First-principles data

With r2SCAN ΔSCF on r2SCAN+rVV10 geometries, we obtain for a surface Mo atom (bonded to 10 Mo, and to O and Ti of the adsorbate; 0.1 Å above the adsorbate-free surface's top heavy atom; one of 2 alike) beside intact adsorbed Ti(OMe)4 on bare Mo(110) (coverage 0.89 per nm²) (remark: its lab check passed, but had no case like this) a Mo 3d5/2 BE (vs. E$_{F}$, one-point calibration to experiment) of 227.79 eV, a Mo 3d5/2 binding energy shift relative to the substrate peak of -0.10 eV, a Mo 3d5/2 core-level shift excluding final-state screening, relative to the same line of the substrate of -0.03 eV and a Mo 3d5/2 XPS shift due to final-state effects, measured from the substrate's own peak of -0.07 eV.